Q: What does rev-vdW-DF2 give for Hf$_{3}$Co$_{4}$Zn in R$\bar{3}$m, rhombohedral?
A: The net magnetization is 0.25 μB/atom.

Q: What does PET-OMat-S (machine-learned potential) give for Ni$_{6}$BSn$_{2}$ in Fm$\bar{3}$m, cubic?
A: The bulk modulus is 168 GPa.

Q: What does PET-MAD-S 1.6 (machine-learned potential) give for AlB4As5 in R3m?
A: The average volume per atom is 15.3 Å3/atom.

Task: estimate the r2SCAN meta-GGA result for γ-cesium tin bromide.
Answer: average high-frequency dielectric constant 3.809 and direction-averaged n(0) 1.952